Computed values

formula; space group; case; functional; result
MAX-phase GaNb2C; -; +1.6% biaxial strain in the (10-10) plane; DFT-r2SCAN; "density of states N(E) averaged over approximately E_F ± 0.2 eV 0.426 states/eV per atom; strain-induced change in total energy 7.764 meV per atom; average in-plane normal stress (+ tensile, − compressive) 5.401 GPa"
CuAuCa2; Fm-3m, No. 225; -; vdW-DF2; "density of states N(E) averaged over approximately E_F ± 0.2 eV 0.748 states/eV per atom; average Fermi velocity 5.845 10⁵ m/s; orientationally averaged unscreened plasma frequency 5.999 eV; direction-averaged ρλ 9.486 10⁻¹⁶ Ω m²"
AlWNb; I4mm, No. 107; on the lattice of VWAl; DFT-PBEsol; "density of states N(E) averaged over approximately E_F ± 0.2 eV 0.549 states/eV per atom; average Fermi velocity 4.121 10⁵ m/s; orientationally averaged unscreened plasma frequency 4.341 eV; ħω_p,ab 4.197 eV; ħω_p,c 4.616 eV; direction-averaged ρλ 12.62 10⁻¹⁶ Ω m²"
SrPd2As2; I4/mmm; -; SCAN; density of states N(E) averaged over approximately E_F ± 0.2 eV 0.380 states/eV per atom
FeB-type CuLa; -; -; DFT-PBEsol; "density of states N(E) averaged over approximately E_F ± 0.2 eV 0.723 states/eV per atom; G_VRH 14.64 GPa; modulus of elasticity (Hill average) 40.31 GPa; Poisson's ratio (Hill) 0.377; longitudinal sound speed in the polycrystalline material 3.218 km/s; aggregate shear-wave velocity V_S 1.430 km/s"
Ir2SrGe2; I4/mmm, No. 139; -; rev-vdW-DF2; density of states N(E) averaged over approximately E_F ± 0.2 eV 0.276 states/eV per atom
PtCoW; Imm2, No. 44; -2% uniaxial strain along [010]; DFT-PBEsol; "density of states N(E) averaged over approximately E_F ± 0.2 eV 0.767 states/eV per atom; average Fermi velocity 3.944 10⁵ m/s; strain-induced change in total energy 3.634 meV per atom; uniaxial stress σ (positive in tension) -4.361 GPa"
CuV; Pm-3m, No. 221; on the lattice of VRu; HISS; "density of states N(E) averaged over approximately E_F ± 0.2 eV 0.258 states/eV per atom; average Fermi velocity 2.957 10⁵ m/s"